First-principles data

Compound; Case; Functional; C–H distance in the transition state, breaking bond [Å]; ν_imag of the transition state (magnitude, slab frozen) [cm⁻¹]; net atomic Bader charges summed over the adsorbate in the transition state [e]; ZPE correction to the forward barrier [eV]
loss of one H atom from adsorbed (CH3)3CN to the Mo(111) surface, leaving CH3C(CH2)(CH3)N* and H*; -; rev-vdW-DF2; 1.54; 835; -1.35; -0.18
the reaction CH3C(CH3)CHC(CH3)CH3* → Hdmpd* + H* on Ru(0001); Hdmpd: 2,4-dimethyl-1,3-pentadiene; rev-vdW-DF2; 1.54; 926; -0.42; -0.14